Computed values

2×1-reconstructed silicon (100) surface with each dimer capped by one NH2 and one H, every NH2 at the same end along the row, reaction N-H* + AlMe2(OiPr) → N-AlMe(OiPr)* + CH4 (first ligand exchange), 1.18 nm² surface cell; r²SCAN+rVV10 (remark: its k-points omit Γ, so the gap may be too wide); energy of the slab's lowest unoccupied state relative to the vacuum level after reaction and removal of any gas-phase product -2.59 eV
reaction Ni(acac)* → Ni* + acac* on Ni(111), acac: acetylacetonate; r²SCAN+rVV10//rev-vdW-DF2 (remark: this method puts whole depositions too far uphill); energy of reaction with all species adsorbed separately 0.31 eV
OH-terminated amorphous HfO2 (6.7 OH nm⁻²), HfCl4 adsorbed on a full inhibitor layer of ethanethiol (bound by EtSH + OH* → C2H5S* + H2O; 3.3 per nm²), 1.19 nm² surface unit cell; transition-state theory on rev-vdW-DF2//r²SCAN+rVV10 (remark: not checked against measurements; one patch of a glass that a learned potential made; with estimated vibrations); Arrhenius activation energy of molecular desorption at 250 °C 1.13 eV; log10 of the molecular desorption rate constant in s⁻¹ at 150 °C 4.7; log10 of the molecular desorption rate constant in s⁻¹ at 250 °C 7.3; log10 of the molecular desorption rate constant in s⁻¹ at 350 °C 9.0
4H-SiC [P63mc], N on C's site next to interstitial F, 4H polytype, charge +1, spin 1/2, on the quasi-cubic site of C, about Cs symmetry, nucleus: Si with 4 C at 1.87 to 1.88 Å, 3.94 Å from the atom with the most spin, mean of 2 alike; HSE06 hybrid DFT (remark: this charge is never the stable one; rough, as it's sensitive to the k-mesh; the isotropic part lacks core polarization); ²⁹Si principal hyperfine coupling constant (smallest in magnitude) -3.03 MHz; middle principal silicon-29 HFC value by magnitude -3.24 MHz; largest-magnitude principal value of the ²⁹Si hyperfine tensor -7.10 MHz
bare Ru(0001), surface Ru atom (bonded to 9 Ru, and to N of the adsorbate; 0.1 Å above the adsorbate-free surface's top heavy atom; one of 2 alike) beside intact adsorbed SiMe2(NMe2)2, coverage 0.99 per nm²; PBEsol ΔSCF on r²SCAN+rVV10 geometries (remark: its lab check passed, but had no case like this); Ru 3d5/2 BE (vs. EF, one-point calibration to experiment) 279.81 eV; binding energy offset of the ruthenium 3d5/2 photoemission peak from the substrate's own peak -0.18 eV
gas-phase reaction TaF4Br → TaF4 + Br; a collision-limit estimate on ωB97M-V//PBE0-D3(BJ) (remark: not checked against measurements); log10 k∞ (s⁻¹), upper bound, 200 °C -19.6; log10 k∞ (s⁻¹), upper bound, 300 °C -13.3; log10 k∞ (s⁻¹), upper bound, 400 °C -8.8
amorphous Ga-Zn mixed oxide with a molar Ga-to-Zn ratio of 1:5, Zn atom (bonded to 4 O; 3.48 Å from the defect) at interstitial H (charge +1; as a hydroxyl; nearest metals Zn at 2.4 Å, Zn at 2.4 Å, Zn at 2.6 Å, Zn at 2.8 Å and Zn at 2.8 Å); r2SCAN meta-GGA (remark: not checked against measurements; a learned potential made the glass; includes a lasting rearrangement of the glass; without the cell's charged background, about 0.2 eV higher per unit of positive charge; with the core hole its sign may differ); initial-state ΔBE(Zn 1s) vs. the Zn mean in the defect-free film 0.52 eV; Zn 1s binding energy shift in the initial-state approximation, relative to the same atom without the defect -0.07 eV
aqueous conversion of [Sb(C5H7O2)(OH)2] (seesaw, singlet, ligand bound by 2 carbonyl O) to [Sb(C5H7O2)(OH)2(H2O)] (square pyramidal, singlet, ligand bound by 2 carbonyl O), balanced by liquid water; ligand, in any protonation state: acetylacetonate; ωB97M-V/SMD//B3LYP-D4 with no outer waters (remark: not checked against measurements); standard Gibbs energy change at 25 °C 13.9 kJ mol⁻¹
gas-phase reaction TaCl5 → TaCl4 + Cl; ωB97M-V//PBE0-D3(BJ); ΔH_diss(298 K) of the bond 341.2 kJ mol⁻¹; G(products) − G(reactants) at 298 K and 1 bar 297 kJ mol⁻¹; G(products) − G(reactants) at 500 K and 1 bar 267 kJ mol⁻¹; G(products) − G(reactants) at 700 K and 1 bar 237 kJ mol⁻¹
T-phase (P4mm) BaTiO3 (001) layer between two grounded V (001) contacts, 16 cation planes thick, ending in TiO2 below and BaO above, bcc V strained to fit the film, abrupt single-domain model, polarized away from the top interface, reached by spontaneous reversal from the opposite polarity; r²SCAN+rVV10 (remark: not checked against measurements); avg. out-of-plane polar cation–anion offset (bulk) 0.14 angstrom
amorphous Ru20Si80, melt-quenched, atoms at rest; PBEsol + Kubo-Greenwood (remark: the same calculation in r2SCAN missed its lab check on glasses; the true value may be far higher, owing to localization; such Si-rich glasses come out far too low; not fully relaxed; a learned potential made the glass); residual resistivity 329 μΩ cm
ordered Hf0.5Zr0.5O2 [No. 2], Ti atom occupying a Hf lattice site (Ti(Hf)), alloy with an ordered atomic arrangement; r2SCAN meta-GGA; dNN(Ti–O) at q = -1 2.02 angstrom; Ti off-site displacement, q = -1 0.06 angstrom; dNN(Ti–O) at q = -2 2.09 angstrom; Ti off-site displacement, q = -2 0.04 angstrom
dissociation of adsorbed Rh(C2H5)Cl2 into adsorbed Rh(C2H4)Cl2 and H on Rh(111); harmonic transition-state theory on RPBE//rev-vdW-DF2; log10 kf(200 °C) in s⁻¹ 5.9; log10 kf(300 °C) in s⁻¹ 7.1; log10 kf(400 °C) in s⁻¹ 8.0; base-10 logarithm of the per-site reverse rate constant in s⁻¹ at 300 °C and unit coverages 3.4
amorphous multicomponent oxide with In, Ga and Zn cations in a mole ratio of 1:3:6, Zn atom (bonded to 4 O; to 3 O without the defect; 3.98 Å from the defect) at an O vacancy (charge 0; the missing O was bonded to 1 Ga and 3 Zn; nearest metals Zn at 1.4 Å, Zn at 1.6 Å, Zn at 2.0 Å, Ga at 2.5 Å and Zn at 2.9 Å); LAK on r²SCAN geometries (remark: such values missed their lab check; a learned potential made the glass); ⁶⁷Zn NQCC (C_Q) 41.2 MHz
Ge-doped layered hexagonal Al0.75Sc0.25N with charge-compensating cation vacancies (Ge on 12.5%, vacancies on 4.17% of cation sites), layers held flat, zero stress, one Al28Sc12Ge6N48 special quasirandom structure (SQS); r2SCAN meta-GGA (remark: not checked against measurements); relative energy (wurtzite phase = 0) 163.3 meV per formula unit
gaseous GeCl(OMe), name: chloro(methoxo)germanium; ωB97X-D3(BJ); interatomic distance d(Ge-Cl) 2.208 angstrom; interatomic distance d(Ge-O) 1.759 angstrom; Cl–Ge–O interatomic angle 101 deg
oxygen vacancy (V_O) close to the interface of ZnO(11-20) with amorphous Al2O3, 2.1 Å into the amorphous Al2O3 from interface 1, total charge +1, reaction: H in the O vacancy → the vacancy + H on a nearby anion; r2SCAN meta-GGA (remark: one path at one site in one model; only H's modes are counted; not checked against measurements); zero-point vibrational energy (ZPVE) correction to the forward barrier height, with H -0.074 eV; zero-point energy contribution to the forward reaction barrier for deuterium -0.052 eV; zero-point vibrational energy correction to the reverse activation barrier, ordinary hydrogen (¹H) -0.171 eV; change in reverse barrier height due to zero-point energy, D case -0.121 eV; ΔZPE of reaction for H 0.097 eV; ZPE correction to ΔE_rxn with D in place of H 0.069 eV
CH2CHC adsorbed on Ni/Si-terminated NiSi(111); rev-vdW-DF2; shortest interfacial C–Si bond, adsorbate C to surface Si 1.86 angstrom; shortest interfacial C–Ni bond, adsorbate C to surface Ni 2.12 angstrom; d_C–C of the adsorbed species 1.53 angstrom; d_C–H of the adsorbed species 1.10 angstrom
a free-standing (001) film of 6 cation layers cut from polar orthorhombic (Pca21) ZrO2, polar axis c, with 1 H2O taken up on each face per 27 Å² cell, faces named by its polarization as cut; r²SCAN+rVV10 (remark: not checked against measurements; the film left that phase as it relaxed, and what it became depends on the search); mean metal–ligand bond distance ⟨d⟩ in metal layer 1 numbered from the positive polar face 2.124 angstrom; mean metal–ligand bond distance ⟨d⟩ in metal layer 2 numbered from the positive polar face 2.142 angstrom; mean metal–ligand bond distance ⟨d⟩ in metal layer 3 numbered from the positive polar face 2.143 angstrom; mean metal–ligand bond distance ⟨d⟩ in metal layer 4 numbered from the positive polar face 2.144 angstrom; mean metal–ligand bond distance ⟨d⟩ in metal layer 5 numbered from the positive polar face 2.148 angstrom; mean metal–ligand bond distance ⟨d⟩ in metal layer 6 numbered from the positive polar face 2.119 angstrom
the gas-phase dissociation GaF3(SMe2)⁻ (in loosely held pieces) → GaF2(SMe2) + F⁻; ωB97M-V//ωB97X-D3(BJ) (remark: not checked against measurements); energy change on dissociation at 0 K 3.27 eV
Si(100)-(2×1), with one H on each dimer atom versus methylated amorphous SiO2 (a model of SiOCH), with 2.8 Si-CH3 and 1.4 OH per nm², initial uptake of SiH3(NSi2H6) with no inhibitor, precursor gas at 10 Pa; transition-state theory on rev-vdW-DF2//r²SCAN+rVV10 (no better than guessing on published processes) (remark: this method missed its lab check on sticking probabilities; first steps on ideal surfaces, not a film's selectivity; one patch of a glass that a learned potential made; the slab may have a lower form; this approach missed its lab check on selectivity); log10 uptake selectivity (rate on H-terminated Si over rate on SiOCH) at 150 °C -9.5; log10 uptake selectivity (rate on H-terminated Si over rate on SiOCH) at 250 °C -7.6; log10 uptake selectivity (rate on H-terminated Si over rate on SiOCH) at 350 °C -6.4
gas-phase dissociation RuCpH(CO)2 → RuCp(CO)2 + H; ωB97M-V//ωB97X-D3(BJ) (remark: not checked against measurements); BDE at 0 K 3.17 eV
PdSi(010) (MnP structure type) with a single F atom adsorbed per surface supercell, slab cell with in-plane area A = 137 Å^2; PBEsol + Boltzmann transport (remark: the same calculation in r2SCAN missed its lab check on pure metals); diffuse scattering fraction 1 - p (0 for specular scattering) 0.609; (ρ_film − ρ0)·t/2 for a thick film with two identical surfaces, averaged over current directions 14.25 μΩ cm nm; Δρ·d per surface, thick-film limit, I ∥ [100] 11.26 μΩ cm nm; Δρ·d per surface, thick-film limit, I ∥ [001] 17.22 μΩ cm nm; defect cross-section for diffuse scattering 23.5 Å²; increase in ρt over the clean surface, normalized to 1 defect per nm² 5.50 μΩ cm nm
the reaction BF3* → BF2* + F* on W(110); optB88-vdW//rev-vdW-DF2 (remark: not checked against measurements); energy of reaction with all species adsorbed separately 0.12 eV
the gas-phase dissociative electron attachment e⁻ + Zr(NCO)(OMe)3 → Zr(OMe)3 + NCO⁻; B2GP-PLYP-D3(BJ)//ωB97X-D3(BJ) (remark: not checked against measurements); thermodynamic energy threshold E_thr at 0 K 1.82 eV
ionizing electron collision that splits a free SnS molecule to give S + Sn⁺ + 2e; ωB97M-V//ωB97X-D3(BJ) (remark: not checked against measurements); thermodynamic energy threshold E_thr at 0 K 11.82 eV
wurtzite Zn0.67Mg0.33O with cerium substituted on 4.17% of cation sites and a compensating cation-vacancy concentration of 4.17% of cation sites, single-domain, fully relaxed Zn28Mg16Ce2O48 supercell, one special quasi-random structure; DFT (PBEsol) (remark: not checked against measurements); second-order elastic constant C11 163 GPa; second-order elastic constant C12 99 GPa; second-order elastic constant C13 87 GPa; second-order elastic constant C33 131 GPa; second-order elastic constant C44 39 GPa
one In atom on free-standing graphene with a trivacancy; RPBE on r²SCAN+rVV10 geometries (remark: not checked against measurements; a trap on the path costs more to leave; leaving the opening costs more); out-of-plane migration barrier through the layer from the landing site 0.92 eV
bare RuAl(110), surface Ru atom (bonded to 6 Al and 4 Ru, and to C of the adsorbate; 0.1 Å above the adsorbate-free surface's top heavy atom; one of 2 alike) beside intact adsorbed thiophene, coverage 1.00 per nm²; RPBE ΔSCF on r²SCAN+rVV10 geometries (remark: its lab check passed, but had no case like this; at best metastable, as a reacted form is lower); binding energy offset of the ruthenium 3d5/2 photoemission peak from the substrate's own peak 0.14 eV
LaNi2AsN [No. 63], geometry optimized at the r²SCAN level, axis convention a < c < b; LAK; vF (Fermi-surface average) 3.11 ×10⁵ m/s
OH-terminated amorphous SiO2 (4.1 OH nm⁻²), reaction PH3 → PH2* + H* (with the H going to the surface's O, opening one of the surface's Si-O bonds), in-plane cell area 1.45 nm², pressure of the gas 10 Pa; transition-state theory on ωB97M-V//r²SCAN+rVV10 (remark: r2SCAN+rVV10 missed its lab check on sticking probabilities; one patch of a glass that a learned potential made; the product can fall back, so it assumes a further step that takes 1 s; the slab has a lower form); lg(r_net / s⁻¹) per site, competing pathways excluded, T = 150 °C -23.8; lg(r_net / s⁻¹) per site, competing pathways excluded, T = 250 °C -19.4; lg(r_net / s⁻¹) per site, competing pathways excluded, T = 350 °C -17.9; lg(r_net / s⁻¹) per site, competing pathways excluded, T = 450 °C -16.9
gas-phase dissociation SrCp2⁺ → SrCp⁺ + Cp; ωB97M-V//ωB97X-D3(BJ) (remark: not checked against measurements); energy change on dissociation at 0 K 1.19 eV